DFT results

CsGaSnTe4 (P4/nbm) / r2SCAN+rVV10 / mass density: 4.69 g cm⁻³ / formation energy ΔEcp relative to the most competing phases: 28 meV per atom / cohesive energy per atom: 3.04 eV/atom
spinel Si3N4 / r2SCAN meta-GGA / mass density: 4.03 g cm⁻³ / formation energy ΔEcp relative to the most competing phases: 161 meV per atom / cohesive energy per atom: 5.86 eV/atom; vs lab value: density 3.93 g/cm³ (cubic spinel, approximate, high-pressure phase metastable at ambient pressure); Si3N4 (α, P31c): cohesive energy 3993.2 kJ/mol, or 5.9124 eV per atom
Co2Al3V5O20 (Cmcm), element: Li / r2SCANh / average binding energy of interstitial Li: 3.51 eV/atom / mean lithium intercalation potential: 3.51 V / relative volume change on filling with lithium: 4.5 % / lithium uptake in atoms per formula unit: 1 / calculated Eg after Li filling: 1.21 eV / V_avg for Li intercalation: 3.51 V
NiSeS (P213) / a test of r2SCAN's magnetic order (no splitting calculated) / average altermagnetic spin splitting (HSE06): 0.000 eV
In3Cr4F12 (R-3m) / r2SCAN+U / largest local moment: 3.21 μB / net magnetization: 0.62 T / energy gain of the FM state over the most stable alternative spin configuration: 3 meV per magnetic atom
ScCrN2 (R-3m) / r2SCAN meta-GGA / formation energy from the elements: -1.54 eV/atom
RbCrHfF7 (Cm) / r2SCAN+U / volume per atom: 15.0 A^3/atom
LiV3O4 (I4/mmm) / r2SCAN+rVV10 / volume per atom: 9.0 A^3/atom
Be5Al (F-43m) / r2SCAN meta-GGA / B0: 118 GPa
Ag2Se (Cmcm) / HSE06 hybrid DFT / calculated band gap: 1.38 eV; vs lab value: Ag2Se (phase not stated): band gap 0.15 eV (298 K, direct)
Sr2CrMoO6 (Fm-3m) / HSE06 hybrid DFT / calculated minimum direct energy gap: 1.15 eV / mass density: 5.82 g cm⁻³
Pt5TlAs (P4/mmm) / r2SCAN meta-GGA / volume per atom: 16.8 A^3/atom
L21 Ni2TaAl / r2SCAN meta-GGA / mass density: 10.34 g cm⁻³ / formation energy ΔEcp relative to the most competing phases: 13 meV per atom / cohesive energy per atom: 5.69 eV/atom / electronic density of states at the Fermi level N(EF): 0.51 per eV per atom
Li2B4O7 (C2) / HSE06 hybrid DFT / calculated minimum direct energy gap: 7.37 eV; vs lab value: Li2B4O7 (I41cd): optical gap 7.3 eV (absorption edge)
Mo3Re3Si2 (R32) / r2SCAN meta-GGA / formation energy from the elements: -0.11 eV/atom
antiperovskite Mn3HgN (Pm-3m) / r2SCAN meta-GGA / volume per atom: 13.8 A^3/atom
FeMoO4 (P2/c) / r2SCAN meta-GGA / net magnetization: 0.67 Bohr magnetons per atom
Cs3AgCl4 (I-43m) / r2SCAN meta-GGA / net magnetization: 0.00 Bohr magnetons per atom
ScPtAl (Pnma) / DFT (PBE) / volume per atom: 17.7 A^3/atom
LiYb2In3 (P3m1) / r2SCAN meta-GGA / rigidity modulus: 24 GPa / Young's modulus (Y): 60 GPa
MnP2O6 (I4122) / DFT (PBE) / calculated minimum direct energy gap: 1.94 eV
BaMgMo2O8 (C2/c) / HSE06 hybrid DFT / net magnetization: 0.00 Bohr magnetons per atom
Y2BiO3Br3 (C2/m) / HSE06 hybrid DFT / calculated minimum direct energy gap: 4.36 eV
K2CoO3 (Cmcm) / HSE06 hybrid DFT / calculated band gap: 2.37 eV
K2NiCoF6 (P4/mmm) / r2SCAN linear response / linear-response magnon bandwidth W: 102 meV / linear-response Curie–Weiss temperature ΘCW: -314 K / linear-response magnon speed: 24.4 km s⁻¹ / mean-field T_N from linear-response exchange constants: 342 K
Na2MgSiO4 (Pc) / DFT (PBE) / calculated minimum direct energy gap: 3.88 eV
LiSbS2 (R-3m) / r2SCAN meta-GGA / volume per atom: 20.4 A^3/atom
Sm2V2O3S2 (I4/mmm) / r2SCAN meta-GGA / formation energy ΔEcp relative to the most competing phases: 67 meV per atom
AgFeSe2 (R3m) / r2SCAN+rVV10 / largest local moment: 3.40 μB / net magnetization: 0.00 T / energy gain of the FM state over the most stable alternative spin configuration: -213.4 meV per magnetic atom
NaFe2F6 (C2) / r2SCAN+U / net magnetization: 0.11 Bohr magnetons per atom
NaBaNbO4 (I-4) / DFT (PBE) / net magnetization: 0.00 Bohr magnetons per atom
SrNiF6 (R-3m) / DD-r2SCANH with spin-orbit coupling / lowest direct band-to-band transition energy minus band gap in DD-r2SCANH: 0.00 eV